Computed values

C₁₀H₁₆ClN (P2₁) by r²SCAN+rVV10 => absolute value of eQV_zz/h at the chlorine nucleus 4.80 MHz, highest zero-field quadrupole resonance frequency of the Cl nuclei 2.45 MHz
AcAg₂Zn₃ (P6/mmm) by r²SCAN => absolute value of eQV_zz/h at the zinc nucleus 8.75 MHz, highest zero-field quadrupole resonance frequency of the Zn nuclei 2.60 MHz
CaMg₂Ru (Cmcm) by r²SCAN => absolute value of eQV_zz/h at the magnesium nucleus 7.43 MHz, highest zero-field quadrupole resonance frequency of the Mg nuclei 2.15 MHz, ruthenium electric field gradient (Vzz) -2.96 ×10²¹ V/m², EFG asymmetry parameter η at the Ru site 0.85, absolute value of eQV_zz/h at the ruthenium nucleus 32.9 MHz, highest zero-field quadrupole resonance frequency of the Ru nuclei 8.93 MHz
Ti₂CoZn₂ (I4/mmm) by r²SCAN => absolute value of eQV_zz/h at the cobalt nucleus 25.5 MHz, highest zero-field quadrupole resonance frequency of the Co nuclei 4.97 MHz, zinc electric field gradient (Vzz) -0.81 ×10²¹ V/m², EFG asymmetry parameter η at the Zn site 1, absolute value of eQV_zz/h at the zinc nucleus 2.39 MHz, highest zero-field quadrupole resonance frequency of the Zn nuclei 0.634 MHz
PdAlIrO₆ (P3̄1c) by r²SCAN => absolute value of eQV_zz/h at the oxygen nucleus 6.54 MHz, highest zero-field quadrupole resonance frequency of the O nuclei 1.79 MHz
BiTiS2 (P3m1) by r²SCAN+rVV10 => absolute value of eQV_zz/h at the titanium nucleus 15.1 MHz, highest zero-field quadrupole resonance frequency of the Ti nuclei 3.23 MHz
TaPt₂Cu₂ (C2/m) by r²SCAN => absolute value of eQV_zz/h at the copper nucleus 12.9 MHz, highest zero-field quadrupole resonance frequency of the Cu nuclei 7.06 MHz
Cs₂Ga₆Ge₃S₁₄ (P3̄m1) by r²SCAN+rVV10 => absolute value of eQV_zz/h at the gallium nucleus 14.5 MHz, highest zero-field quadrupole resonance frequency of the Ga nuclei 7.24 MHz
ScZrNi₂ (Amm2) by r²SCAN => absolute value of eQV_zz/h at the zirconium nucleus 8.90 MHz, highest zero-field quadrupole resonance frequency of the Zr nuclei 2.67 MHz
SrCaSi₂P₄ (I4̄) by r²SCAN => absolute value of eQV_zz/h at the calcium nucleus 3.43 MHz, highest zero-field quadrupole resonance frequency of the Ca nuclei 0.735 MHz, phosphorus electric field gradient (Vzz) 5.59 ×10²¹ V/m², EFG asymmetry parameter η at the P site 0.66
La2Ti2O5Se2 (C2/m) by r²SCAN => absolute value of eQV_zz/h at the titanium nucleus 17.8 MHz, highest zero-field quadrupole resonance frequency of the Ti nuclei 3.79 MHz, selenium electric field gradient (Vzz) 8.01 ×10²¹ V/m², EFG asymmetry parameter η at the Se site 0.03
BaGeSiS₄ (P2₁/m) by r²SCAN+rVV10 => absolute value of eQV_zz/h at the germanium nucleus 54.7 MHz, highest zero-field quadrupole resonance frequency of the Ge nuclei 9.02 MHz, silicon electric field gradient (Vzz) -1.47 ×10²¹ V/m², EFG asymmetry parameter η at the Si site 0.10